Simulation summary

Q: What does r²SCAN give for a Ti substitutional on Ta (site 1 of 2) in 6R-TaS2 (1 out of 8) (remark: doubtful: the cells may differ in a second way, such as a distortion that only some of them made, so their differences needn't come from the stated change)?
A: The electronic DOS in a window of about ±0.4 eV centered on the Fermi energy is 0.464 states/eV per atom.

Task: estimate the r²SCAN result for the tungsten germanide WGe2 [I4/mmm].
Answer: electronic DOS in a window of about ±0.4 eV centered on the Fermi energy 0.228 states/eV per atom

Task: estimate the LDA result for a neutral Hf monovacancy (next to 2 C and 4 N) in Hf2Nb2CN3 [P4/mmm] (32-atom host supercell).
Answer: electronic DOS in a window of about ±0.4 eV centered on the Fermi energy 0.306 states/eV per atom

Q: What does r2SCAN-L give for the strontium palladium nickel arsenide Sr2PdNiAs4 [Pm]?
A: The electronic DOS in a window of about ±0.4 eV centered on the Fermi energy is 0.409 states/eV per atom.